{"formula": "HfTiO4", "sg": "C2/c", "xc": "G0W0 with spin-orbit coupling", "calculated bandgap energy [eV]": 5.14, "observed": "HfTiO4 (orthorhombic, Pbcn): optical gap = 3.42 eV (film, as deposited, indirect allowed transition, XPS Hf:Ti 0.48:0.52, optical absorption)"}
{"formula": "BiNdTeO₆", "sg": "P2₁2₁2₁, #19", "xc": "HSE06", "remark": "4f levels left out", "calculated bandgap energy [eV]": 4.53}
{"formula": "Bi₁₂SnGa₄Zn₆Rb₄", "sg": "I4̄3m, #217", "case": "ISPIN = 1", "xc": "r2SCAN", "calculated bandgap energy [eV]": 0.41}
{"formula": "ScCuTe₂", "sg": "P3̄m1, #164", "case": "ISPIN = 1", "xc": "r2SCAN+rVV10", "calculated bandgap energy [eV]": 0.08}
{"formula": "PtSbP", "sg": "P2₁3, #198", "xc": "r2SCANh", "calculated bandgap energy [eV]": 0.87}
{"formula": "Al₂Co₄O₉", "sg": "P3̄c1, #165", "xc": "r2SCAN", "calculated bandgap energy [eV]": 1.55}
{"formula": "Na₂RbAs", "sg": "Fm3̄m, #225", "xc": "HSE06", "calculated bandgap energy [eV]": 1.24}
{"formula": "Mg4HfS6", "sg": "C2/m", "xc": "HSE06", "calculated bandgap energy [eV]": 3.06}
{"formula": "ordered Ba₂.₅Sr₀.₅TeO₆", "sg": "I4₁/a, #88", "xc": "HSE06", "calculated bandgap energy [eV]": 5.22}
{"formula": "MgZnO2", "sg": "Pmc21", "xc": "TASK", "calculated bandgap energy [eV]": 3.78, "observed": "Mg0.5Zn0.5O (alloy): band gap = 4.5 eV (film, metastable solid solution)"}
{"formula": "SnTl₂TeS₂", "sg": "Cmcm, #63", "xc": "DD-r2SCANH with spin-orbit coupling", "calculated bandgap energy [eV]": 1.27}
{"formula": "Ag₂NOF₇", "sg": "P1, #1", "xc": "HSE06", "calculated bandgap energy [eV]": 3.34}
{"formula": "ordered Sn₀.₅Ge₀.₅Se₀.₁₂₅S₀.₈₇₅", "sg": "P2₁, #4", "xc": "HSE06", "calculated bandgap energy [eV]": 1.09}
{"formula": "Zn₂BaSb₂", "sg": "Pnma, #62", "xc": "HSE06", "calculated bandgap energy [eV]": 0.27}
{"formula": "BiBa₄Sb₃O₁₂", "sg": "R3̄, #148", "xc": "HSE06", "calculated bandgap energy [eV]": 2.02}
{"formula": "β-SrCN2", "sg": "R-3m", "xc": "DD-r2SCANH with spin-orbit coupling", "calculated bandgap energy [eV]": 5.80}
{"formula": "VPt₂O₆", "sg": "C2/m, #12", "xc": "r2SCAN+U", "calculated bandgap energy [eV]": 0.39}
{"formula": "MgAs₄", "sg": "P4₁2₁2, #92", "xc": "HSE06", "calculated bandgap energy [eV]": 1.47}
{"formula": "SnPt₂O₆", "sg": "C2/m, #12", "xc": "HSE06", "calculated bandgap energy [eV]": 1.72}
{"formula": "Zn8TeSe7", "sg": "F-43m", "xc": "HSE06", "calculated bandgap energy [eV]": 2.13}
{"formula": "diarsenic trisulfide", "sg": "P6₃cm, #185", "xc": "r2SCAN+rVV10", "calculated bandgap energy [eV]": 1.86, "observed": "As2S3 (amorphous): optical gap = 2.3 eV (absorption edge, glass)"}
{"formula": "yttrium trifluoride", "sg": "P3̄c1, #165", "xc": "DD-r2SCANH with spin-orbit coupling", "calculated bandgap energy [eV]": 12.84}
{"formula": "Ti₂DyLaO₅S₂", "sg": "C2/m, #12", "xc": "HSE06", "remark": "4f levels left out", "calculated bandgap energy [eV]": 2.01}
{"formula": "UWO6", "sg": "P21", "xc": "r2SCAN+U", "calculated bandgap energy [eV]": 2.20}